Simulation summary

TASK predicts that N-on-O substitutional defect near the amorphous HfO2/amorphous InGa3Zn2O8 heterointerface (at a depth of 1.5 Å in amorphous InGa3Zn2O8 from interface 1, with 2 Ga and 1 Hf nearest neighbors) (remark: one site in one model; a metastable level in HSE06; the glass itself may hold the carrier; a nearby site is lower; a lower state of another sort isn't counted; includes a wider rearrangement of the stack; not converged with the cell's size; an unsure charge correction; the same calculation in HSE06 missed its lab check) has a (+3/+2) charge transition level above the a-InGa3Zn2O8 VBM of 2.55 eV. GGA-PBEsol predicts that the band of the Al-O stretch of O bonded to Al and two Zn (one mode per cell) at the reacting site after the step O-H* + O-AlCl2* → (O)2AlCl* + HCl (earlier: AlCl3 monomer binds at O-H and loses Cl as HCl) on amorphous InGaZnO4 with 6.9 OH per nm² (1.2 nm² cell) (remark: such values missed their lab check in r2SCAN+rVV10; one small patch, and a learned potential made the glass; other bonds also changed, which the equation doesn't show; the product may have lower forms) has a harmonic vibrational wavenumber ν̃ of 798 cm⁻¹.